Simulation summary

ordered Hg0.5Zn0.5S (#160) by HSE06@PBE => calculated band gap Eg 1.4 eV
ordered NbPdGe0.5Si0.5 (#26) by HSE06 => calculated band gap Eg 0.0 eV